When rhombohedral Y3Fe2Co7 in R-3m is calculated with r²SCAN, the mean atoms-in-molecules (AIM) basin volume for Y is 14.6 Å³, the mean atoms-in-molecules (AIM) basin volume for Fe is 13.5 Å³ and the mean atoms-in-molecules (AIM) basin volume for Co is 15.4 Å³.

We ran r²SCAN on orthorhombic ScRhGa2 in Cmcm and found that its mean atoms-in-molecules (AIM) basin volume for Sc is 11.4 Å³, its mean atoms-in-molecules (AIM) basin volume for Rh is 21.4 Å³ and its mean atoms-in-molecules (AIM) basin volume for Ga is 16.6 Å³.

When Y6AuZn2 in Immm is calculated with r²SCAN, the mean atoms-in-molecules (AIM) basin volume for Y is 22.3 Å³, the mean atoms-in-molecules (AIM) basin volume for Au is 43.6 Å³ and the mean atoms-in-molecules (AIM) basin volume for Zn is 29.9 Å³.

We ran r²SCAN on orthorhombic MgWB4 in Immm and found that its mean atoms-in-molecules (AIM) basin volume for Mg is 4.4 Å³, its mean atoms-in-molecules (AIM) basin volume for W is 13.1 Å³ and its mean atoms-in-molecules (AIM) basin volume for B is 8.8 Å³.

When isokite (CaMg(PO4)F) is calculated with r²SCAN, the mean atoms-in-molecules (AIM) basin volume for Ca is 11.9 Å³, the mean atoms-in-molecules (AIM) basin volume for Mg is 4.5 Å³, the mean atoms-in-molecules (AIM) basin volume for P is 2.8 Å³, the mean atoms-in-molecules (AIM) basin volume for O is 14.8 Å³ and the mean atoms-in-molecules (AIM) basin volume for F is 12.6 Å³.

We ran r²SCAN on PrBi2O4Br in P4/mmm and found that its mean atoms-in-molecules (AIM) basin volume for Pr is 16.4 Å³, its mean atoms-in-molecules (AIM) basin volume for Bi is 20.6 Å³, its mean atoms-in-molecules (AIM) basin volume for O is 13.9 Å³ and its mean atoms-in-molecules (AIM) basin volume for Br is 33.8 Å³.

When trigonal NaInPaBr6 in P-31c is calculated with r²SCAN+rVV10, the mean atoms-in-molecules (AIM) basin volume for Na is 9.5 Å³, the mean atoms-in-molecules (AIM) basin volume for In is 31.1 Å³, the mean atoms-in-molecules (AIM) basin volume for Pa is 20.9 Å³ and the mean atoms-in-molecules (AIM) basin volume for Br is 42.2 Å³.

We ran r²SCAN on Rb2CuBrF6 in I4/mmm and found that its mean atoms-in-molecules (AIM) basin volume for Rb is 28.1 Å³, its mean atoms-in-molecules (AIM) basin volume for Cu is 7.9 Å³, its mean atoms-in-molecules (AIM) basin volume for Br is 24.5 Å³ and its mean atoms-in-molecules (AIM) basin volume for F is 15.5 Å³.

When monoclinic ordered AgTe1.5S0.5 in Cc is calculated with r²SCAN+rVV10, the mean atoms-in-molecules (AIM) basin volume for Ag is 21.1 Å³, the mean atoms-in-molecules (AIM) basin volume for Te is 30.0 Å³ and the mean atoms-in-molecules (AIM) basin volume for S is 24.4 Å³.

We ran r²SCAN+rVV10 on triclinic C6H14Cl2N2O2Zn in P-1 and found that its mean atoms-in-molecules (AIM) basin volume for N is 12.4 Å³, its mean atoms-in-molecules (AIM) basin volume for H is 5.9 Å³, its mean atoms-in-molecules (AIM) basin volume for Zn is 11.9 Å³, its mean atoms-in-molecules (AIM) basin volume for C is 9.3 Å³, its mean atoms-in-molecules (AIM) basin volume for O is 15.2 Å³ and its mean atoms-in-molecules (AIM) basin volume for Cl is 33.3 Å³.

When orthorhombic BaGe5 in Imma is calculated with r²SCAN, the mean atoms-in-molecules (AIM) basin volume for Ba is 28.0 Å³ and the mean atoms-in-molecules (AIM) basin volume for Ge is 23.0 Å³.

We ran r²SCAN on orthorhombic SrHfO3 in Cmcm and found that its mean atoms-in-molecules (AIM) basin volume for Sr is 16.5 Å³, its mean atoms-in-molecules (AIM) basin volume for Hf is 9.7 Å³ and its mean atoms-in-molecules (AIM) basin volume for O is 14.1 Å³.

When tetragonal Ca4Al6O12(SO4) in I-4 is calculated with r²SCAN, the mean atoms-in-molecules (AIM) basin volume for Ca is 13.5 Å³, the mean atoms-in-molecules (AIM) basin volume for Al is 3.5 Å³, the mean atoms-in-molecules (AIM) basin volume for S is 3.6 Å³ and the mean atoms-in-molecules (AIM) basin volume for O is 19.7 Å³.

When Pb2HgNpO6 in R3 is calculated with r²SCAN, the mean atoms-in-molecules (AIM) basin volume for Pb is 21.7 Å³, the mean atoms-in-molecules (AIM) basin volume for Hg is 18.0 Å³, the mean atoms-in-molecules (AIM) basin volume for Np is 14.0 Å³ and the mean atoms-in-molecules (AIM) basin volume for O is 13.7 Å³.

We ran r²SCAN on monoclinic Na3Np2VSe6 in C2/m and found that its mean atoms-in-molecules (AIM) basin volume for Na is 9.7 Å³, its mean atoms-in-molecules (AIM) basin volume for Np is 21.1 Å³, its mean atoms-in-molecules (AIM) basin volume for V is 12.8 Å³ and its mean atoms-in-molecules (AIM) basin volume for Se is 36.0 Å³.

We ran r²SCAN on C15 LaOs2 and found that its mean atoms-in-molecules (AIM) basin volume for La is 18.5 Å³ and its mean atoms-in-molecules (AIM) basin volume for Os is 19.5 Å³.

We ran r²SCAN on tetragonal Zr3NbPd12 in P4/mmm and found that its mean atoms-in-molecules (AIM) basin volume for Zr is 12.4 Å³, its mean atoms-in-molecules (AIM) basin volume for Nb is 13.5 Å³ and its mean atoms-in-molecules (AIM) basin volume for Pd is 16.9 Å³.

When tetragonal SrCaLa2Pt in P4/mmm is calculated with r²SCAN, the mean atoms-in-molecules (AIM) basin volume for Sr is 35.7 Å³, the mean atoms-in-molecules (AIM) basin volume for Ca is 19.7 Å³, the mean atoms-in-molecules (AIM) basin volume for La is 46.5 Å³ and the mean atoms-in-molecules (AIM) basin volume for Pt is 48.2 Å³.

We ran r²SCAN+U on KMnPO4 in P-1 and found that its mean atoms-in-molecules (AIM) basin volume for K is 20.5 Å³, its mean atoms-in-molecules (AIM) basin volume for Mn is 12.4 Å³, its mean atoms-in-molecules (AIM) basin volume for P is 2.8 Å³ and its mean atoms-in-molecules (AIM) basin volume for O is 17.3 Å³.

When trigonal TlCaLaBr6 in P-31c is calculated with r²SCAN+rVV10, the mean atoms-in-molecules (AIM) basin volume for Tl is 33.4 Å³, the mean atoms-in-molecules (AIM) basin volume for Ca is 13.7 Å³, the mean atoms-in-molecules (AIM) basin volume for La is 21.8 Å³ and the mean atoms-in-molecules (AIM) basin volume for Br is 43.1 Å³.

When triclinic C28H32N6 in P-1 is calculated with r²SCAN+rVV10, the mean atoms-in-molecules (AIM) basin volume for C is 9.7 Å³, the mean atoms-in-molecules (AIM) basin volume for H is 6.9 Å³ and the mean atoms-in-molecules (AIM) basin volume for N is 14.8 Å³.

We ran r²SCAN on tetragonal Ni7AlSn2As2 in I4/mmm and found that its mean atoms-in-molecules (AIM) basin volume for Ni is 13.3 Å³, its mean atoms-in-molecules (AIM) basin volume for Al is 5.1 Å³, its mean atoms-in-molecules (AIM) basin volume for Sn is 20.9 Å³ and its mean atoms-in-molecules (AIM) basin volume for As is 20.4 Å³.

We ran r²SCAN on rhombohedral CaAg4P2 in R-3m and found that its mean atoms-in-molecules (AIM) basin volume for Ca is 13.7 Å³, its mean atoms-in-molecules (AIM) basin volume for Ag is 18.0 Å³ and its mean atoms-in-molecules (AIM) basin volume for P is 22.9 Å³.

When monoclinic AgSnO(PO4) in C2/c is calculated with r²SCAN, the mean atoms-in-molecules (AIM) basin volume for Ag is 18.4 Å³, the mean atoms-in-molecules (AIM) basin volume for Sn is 9.8 Å³, the mean atoms-in-molecules (AIM) basin volume for P is 2.8 Å³ and the mean atoms-in-molecules (AIM) basin volume for O is 13.7 Å³.